Simulation summary

DFT-HSE06 predicts that Mn replacing In in bixbyite In₂O₃ (charge 0, spin 2, on the In site with 6 O at a mean 2.19 Å, about C2 symmetry, nucleus: In with 6 O at 2.10 to 2.23 Å, 3.87 Å from the atom with the most spin, mean of 2 alike) (remark: the sign means little, as η is near 1) has a quadrupolar coupling constant CQ of ¹¹⁵In of 134 MHz and a quadrupolar asymmetry parameter ηQ of 0.99.
PBEsol on HSE06 geometries gives the complex formed by W replacing In and an In vacancy in indium gallium zinc oxide InGaZnO₄ (space group #10) (Ga and Zn ordered in rows, charge +1, spin 1/2, on the In site with 6 O at a mean 2.19 Å and the In site with 6 O at a mean 2.19 Å, about C1 symmetry, nucleus: In with 6 O at 2.13 to 2.24 Å, 5.06 Å from the atom with the most spin) a quadrupolar coupling constant CQ of ¹¹⁵In of 152 MHz and a ∫(ρ↑ − ρ↓) dV over the atom's Voronoi cell of 0.000 electrons.